{"formula": "HLi2O4V", "sg": "#4", "case": "(001) facet", "xc": "r2SCAN+rVV10", "surface energy [J/m²]": 0.33}
{"formula": "ordered In1.5Ga0.5S3", "sg": "#141", "case": "(001) facet, another cut", "xc": "r2SCAN", "surface energy [J/m²]": 0.39}
{"formula": "TlF3·H2O", "sg": "Cm", "case": "(010) surface", "xc": "r2SCAN+rVV10", "surface energy [J/m²]": 0.51}
{"formula": "Mn2FeN3", "sg": "P63/mmc", "case": "(21-30) surface", "xc": "r2SCAN", "surface energy [J/m²]": 1.19}
{"formula": "zinc-blende GaAs", "sg": "F-43m", "case": "(331) surface", "xc": "r2SCAN+rVV10", "remark": "may be polar", "surface energy [J/m²]": 1.13, "experiment": "GaAs (zinc-blende, F-43m): surface energy 0.86 J/m² ((110) face)"}
{"formula": "AlO3Tm", "sg": "#62", "case": "(120) facet", "xc": "r2SCAN", "surface energy [J/m²]": 1.95}
{"formula": "Ge7In16PdS32", "sg": "#12", "case": "(001) facet", "xc": "r2SCAN", "surface energy [J/m²]": 0.13}
{"formula": "Be2SiTa3", "sg": "#70", "case": "(010) facet", "xc": "r2SCAN", "surface energy [J/m²]": 2.83}
{"formula": "MoO6TeZn", "sg": "#18", "case": "(001) facet", "xc": "r2SCAN+rVV10", "surface energy [J/m²]": 0.27}
{"formula": "Sc5Se4Te4", "sg": "#10", "case": "(001) facet", "xc": "r2SCAN+rVV10", "surface energy [J/m²]": 0.13}
{"formula": "IrTh", "sg": "#63", "case": "(010) facet", "xc": "r2SCAN", "surface energy [J/m²]": 1.11}
{"formula": "FeSiAsP", "sg": "Pnma", "case": "(100) surface, no spin", "xc": "r2SCAN", "surface energy [J/m²]": 1.29}